First-principles data

Task: estimate the SevenNet-l3i5 (machine-learned potential) result for CdMn2NAs (space group Cmcm, No. 63) (remark: doubtful: it relaxed to a cell whose proportions differ from the given one's by over 8%).
Answer: lowest q = 0 optical phonon frequency ν_opt (minus sign if imaginary) 29.06 cm^-1

Q: What does GGA-PBEsol give for Zr2AgCu (space group P4mm, No. 99)?
A: The elastic modulus C13 is 106.3 GPa, the elastic modulus C33 is 168.5 GPa, the elastic modulus C44 is 71.97 GPa, the VRH Poisson's ratio is 0.317, the polycrystalline longitudinal sound velocity is 4.891 km s⁻¹ and the transverse sound velocity v_t of the polycrystalline aggregate is 2.534 km s⁻¹.

Q: What does TM give for R-niobium pentoxide (+1% uniaxial deformation along [010])?
A: The calculated bandgap is 2.39 eV.
As measured, unstrained Nb2O5 (orthorhombic, Pbam) has a band gap of 3.5 eV.

Q: What does r²SCAN give for LaBiRuAlO6 (space group R3) (at 3 GPa)?
A: The average volume per atom is 11.5 Å³ per atom.

Q: What does PET-OMat-S (machine-learned potential) give for AgGa2AsSe2 (space group I-4m2)?
A: The elastic modulus C44 is 27.68 GPa, the VRH Poisson's ratio is 0.309, the polycrystalline longitudinal sound velocity is 3.961 km s⁻¹, the transverse sound velocity v_t of the polycrystalline aggregate is 2.081 km s⁻¹ and the Debye temperature derived from elastic moduli is 236.2 K.

Task: estimate the PET-MAD-S 1.6+D3(BJ) (machine-learned potential) result for BTeF (space group P3m1, No. 156).
Answer: isotropic shear modulus μ (Hill approximation) 23.96 GPa, polycrystalline Young's modulus (Hill) 58.01 GPa, elastic modulus C11 132.7 GPa, elastic modulus C12 28.32 GPa, elastic modulus C13 2.85 GPa and elastic modulus C33 35.56 GPa

Task: estimate the GGA-PBEsol result for SrPbS2 (space group P4/mmm).
Answer: average volume per atom 26.1 Å³ per atom

Task: estimate the HSE12s result for NiAs-type aluminum phosphide (space group P6_3/mmc, No. 194).
Answer: calculated bandgap 0.00 eV
When AlP (F-43m) is measured, the band gap is 2.45 eV (300 K, indirect).